{"formula": "WNiP2", "sg": "P63/mmc", "xc": "phonons alone in PBEsol, at 300 K", "mean free path of electrons at 300 K [nm]": 11.1}
{"formula": "SrY3Te4", "sg": "Pm-3m", "xc": "r²SCAN", "width of the clear window above the lowest plasmon [eV]": 0.00, "width of the hyperbolic range of photon energy [eV]": 0.00, "chroma C*": 41, "lightness L*": 36, "redness a*": 36, "yellowness b*": -20}
{"formula": "HgBi2P2", "sg": "C2/m", "xc": "HSE06", "theoretical band gap [eV]": 0.00}
{"formula": "La2ReC2", "sg": "Pnma", "xc": "PBEsol", "magnetic moment [μB/atom]": 0.00}